DFT results

bare Ir(111), Br atom (bonded to 2 Ir of the surface; one of 2 alike) of reacted SiBr4 (split into Br2Si (on Ir) and 2 × Br (on Ir)), coverage 0.98 per nm² / RPBE ΔSCF on r²SCAN+rVV10 geometries (remark: its lab check passed, but had no case like this; other products may be lower) / Fermi-referenced Br 3d5/2 XPS binding energy calibrated to a single measured peak: 68.69 eV
Ru(0001), with a quarter layer of O in hcp hollows (2×2), Br atom (bonded to H, and to Ru of the surface; donating an H bond to O) of intact adsorbed HBr, coverage 0.99 per nm² / PBEsol ΔSCF on r²SCAN+rVV10 geometries (remark: at best metastable, as a reacted form is lower) / Fermi-referenced Br 3d5/2 XPS binding energy calibrated to a single measured peak: 70.44 eV
bare Cu(111), Br atom (bonded to B, and to Cu of the surface; one of 3 alike) of intact adsorbed BBr3, coverage 1.14 per nm² / RPBE ΔSCF on r²SCAN+rVV10 geometries (remark: its lab check passed, but had no case like this; at best metastable, as a reacted form is lower) / Fermi-referenced Br 3d5/2 XPS binding energy calibrated to a single measured peak: 69.41 eV
bare Si(100), with buckled dimers (p(2×2)), Br atom (bonded to Si of the surface) of reacted SiBr4 (split into Br3Si (on Si) and Br (on Si)), coverage 0.85 per nm² / HSE06 ΔSCF on r²SCAN+rVV10 geometries (remark: its lab check passed, but had no case like this; other products may be lower) / Br 3d5/2 core-electron binding energy (CEBE) from the adsorbate-free substrate's vacuum level on a scale anchored to one measured line: 74.12 eV